DFT results

Task: estimate the HSE result for Cs2ZnGeS4 (space group Fddd).
Answer: calculated smallest valence-to-conduction band separation at the same k-point 3.98 eV and calculated band gap including spin-orbit coupling 3.97 eV

Task: estimate the GW (G₀W₀@r2SCAN) result for rhombohedral ordered Mg0.5Hg0.5Se (space group R3m, rhombohedral).
Answer: calculated smallest valence-to-conduction band separation at the same k-point 1.31 eV, quasiparticle residue at the top of the valence band 0.74, renormalisation factor Z at the conduction-band minimum 0.78, calculated band gap including spin-orbit coupling 1.22 eV and calculated E_g^dir (with SOC) 1.22 eV

Task: estimate the HSE result for monoclinic InNdBaO4 (space group P2_1/c, monoclinic) (remark: 4f levels left out).
Answer: calculated smallest valence-to-conduction band separation at the same k-point 4.25 eV

Q: What does HSE give for tetragonal BeBa2N2 (space group I4/mmm, tetragonal)?
A: The calculated smallest valence-to-conduction band separation at the same k-point is 1.71 eV and the calculated band gap including spin-orbit coupling is 1.69 eV.

Q: What does r2SCAN+rVV10 give for rhombohedral BiAg2CsCl6 (space group R3, rhombohedral)?
A: The calculated smallest valence-to-conduction band separation at the same k-point is 2.88 eV and the calculated band gap including spin-orbit coupling is 1.99 eV.

Q: What does HSE give for triclinic C8H19NO8 (space group P-1, triclinic)?
A: The calculated smallest valence-to-conduction band separation at the same k-point is 6.55 eV and the calculated band gap including spin-orbit coupling is 6.55 eV.

Q: What does HSE give for tetragonal MoTaO4 (space group I4_1md, tetragonal)?
A: The calculated smallest valence-to-conduction band separation at the same k-point is 1.08 eV.

Task: estimate the HSE result for ZnTiW(PO4)3 (space group R3c).
Answer: calculated smallest valence-to-conduction band separation at the same k-point 0.52 eV

Task: estimate the HSE result for triclinic C12H32Au2Cl8N2O6 (space group P-1, triclinic).
Answer: calculated smallest valence-to-conduction band separation at the same k-point 2.67 eV, calculated band gap including spin-orbit coupling 2.71 eV and calculated E_g^dir (with SOC) 2.73 eV

Q: What does HSE give for monoclinic C4H6O3 (space group P2_1/c, monoclinic)?
A: The calculated smallest valence-to-conduction band separation at the same k-point is 7.93 eV and the calculated band gap including spin-orbit coupling is 7.84 eV.

Task: estimate the HSE result for triclinic C11H12OS2 (space group P-1, triclinic).
Answer: calculated smallest valence-to-conduction band separation at the same k-point 2.96 eV and calculated band gap including spin-orbit coupling 2.93 eV

Task: estimate the HSE result for triclinic C6H6O3 (space group P-1, triclinic).
Answer: calculated smallest valence-to-conduction band separation at the same k-point 4.07 eV and calculated band gap including spin-orbit coupling 3.83 eV

Task: estimate the HSE result for CsAgBaCl4 (space group P21/m).
Answer: calculated smallest valence-to-conduction band separation at the same k-point 4.78 eV and calculated band gap including spin-orbit coupling 4.70 eV

Q: What does HSE give for Tl2AgZnF6 (space group I4/mmm)?
A: The calculated smallest valence-to-conduction band separation at the same k-point is 2.31 eV and the calculated band gap including spin-orbit coupling is 2.12 eV.

Task: estimate the HSE result for monoclinic PuAgNaCl5 (space group C2/c, monoclinic).
Answer: calculated smallest valence-to-conduction band separation at the same k-point 3.38 eV

Q: What does HSE give for monoclinic NbCaSi2O7 (space group C2, monoclinic)?
A: The calculated smallest valence-to-conduction band separation at the same k-point is 2.32 eV.